Computed values

* a shorted capacitor of wurtzite Al0.67Sc0.33N (0001) between Mo(110) electrodes, 8 cation planes thick, ordered alloy with zigzag chains of the rarer cation, bcc Mo strained to fit the film, abrupt single-domain model, with 1/3 N removed for each outermost cation at its top interface, polarized away from the top interface: r2SCAN+rVV10 (remark: not checked against measurements) n-type Schottky barrier shift at the top interface with respect to the stoichiometric case -0.22 eV
* clean (110) surface of In<sub>0.5</sub>Ga<sub>0.5</sub>As, surface Ga atom (bonded to 2 As, and to 2 F of the adsorbate; 0.2 Å below the adsorbate-free surface's top heavy atom) beside reacted ClF3 (split into Cl (on As and In), F (on Ga), F (on In) and F (on Ga and In)), coverage 0.69 per nm²: r2SCAN ΔSCF on r2SCAN+rVV10 geometries (remark: its lab check passed, but had no case like this; the alloy is an ordered stand-in; its calibration, in a metal, may not carry over; other products may be lower) E<sub>B</sub>(Ga 2p3/2) (adsorbate-free surface E<sub>vac</sub> = 0, calibrated to one experimental line) 1121.84 eV